ZrGa2-type TiAl2 was studied in DFT-LDA, where its electronic density of states near the Fermi level (within about 0.2 eV) equals 0.423 states/eV per atom.

Within DFT (PBEsol), the (010) Si2GeSn surface (No. 8) (7.7 Å thick layer) is found to have a surface formation energy of 0.78 J m-2.

the (110) gallium(III) arsenide surface (12.1 Å thick layer) was studied in PBE+D3(BJ), where its electron affinity (EA) equals 4.00 eV. When it is measured, the electron affinity is 4.07 eV (single crystal, (110) face, photoelectric threshold minus gap).

Within PET-OMat-S+D3(BJ) (machine-learned potential), Hf2SSe3 (No. 164) is found to have a modulus of rigidity (Hill average) of 27.45 GPa, a Young's modulus E in the Hill approximation of 66.29 GPa, a second-order elastic constant C11 of 121.7 GPa, a second-order elastic constant C12 of 26.64 GPa, a second-order elastic constant C13 of 9.38 GPa and a second-order elastic constant C33 of 46.99 GPa.

The point defect Sb_As in In3P2As (No. 119) (1-in-5 replacement) was studied in DFT (PBEsol), where its energy of substitution equals 0.48 eV.

Bi substituting for Pb in PbSiGe2 (Pmn21) (25% Bi) was studied in DFT (PBE), where its electronic density of states near the Fermi level (within about 0.4 eV) equals 0.225 states/eV per atom.

the (110) Ta4SeS surface (No. 99) (4.7 Å thick layer) was studied in DFT (PBEsol), where its surface formation energy equals 1.67 J m-2.

Within r2SCAN+rVV10, the (110) lead(II) telluride surface (No. 225) (13.5 Å thick layer) is found to have an electron affinity (EA) of 3.89 eV. Experimentally, PbTe (cubic, Fm-3m) has an electron affinity of 4.6 eV (298 K).

A neutral Nb-on-Ti antisite in TiNbB4 (P-3m1) (54-atom cell, from the pure elements) was studied in DFT-LDA (remark: doubtful: it includes the strain energy of another functional's geometry), where its defect formation enthalpy ΔH_f equals 1.16 eV.

TaNbC (No. 156) was studied in DFT (PBE), where its electronic density of states near the Fermi level (within about 0.2 eV) equals 0.296 states/eV per atom.

Within DFT (PBE), Ba2PbO4 (Pbam) is found to have a cell length a of 6.559 Å, a unit-cell edge length b of 10.75 Å, a c-axis lattice parameter of 3.651 Å, a mass density of 7.043 g/cm³, an average nearest-neighbor distance of 2.367 Å and a mean interatomic distance between lead and its 6 nearest neighbouring atoms of 2.298 Å. In the lab, Ba2PbO4 (tetragonal, I4/mmm) shows a density of 7.34 g/cm³.

the (10-10) AlIn5N6 surface (No. 157) (10.5 Å thick layer) was studied in HSE06@PBE, where its calculated energy band gap equals 1.34 eV.

Within MS2, PbAlGeH (No. 156) is found to have an electronic density of states near the Fermi level (within about 0.4 eV) of 0.162 states/eV per atom.

Within DFT (PBE), the (11-20) GeSi5 surface (No. 156) (d_slab = 3.9 Å, hydrogen termination) is found to have an electron affinity (EA) of 2.98 eV.

Within vdW-DF-C09, CsRbHfF6 (P3m1) is found to have a formation enthalpy of -3.81 eV per atom.

the (100) Mg5S4Te surface (No. 119) (8.3 Å thick layer) was studied in DFT-LDA (remark: doubtful: it includes the strain energy of another functional's geometry), where its surface formation energy equals 0.63 J m-2.